When copper (under an applied pressure of 9 GPa) is calculated with rSCAN (remark: doubtful: it includes the strain energy of another functional's geometry), the H − H_hcp is -10.56 meV atom⁻¹. We ran vdW-DF-cx on InAlPCl in R3m and found that its lowest optical phonon frequency at Γ (imaginary shown as negative) is 17.05 1/cm. When Mg2AgZn in Fm-3m is calculated with PET-OMAD-S (machine-learned potential), the V/N is 17.4 Å³/atom. When trigonal Si2CGe in P3m1 ((0001) biaxial strain, ε = +2%) is calculated with PET-OMAD-S (machine-learned potential), the ΔE vs. the undeformed cell is 6.869 meV atom⁻¹ and the mean in-plane stress (negative in compression) is 3.698 GPa.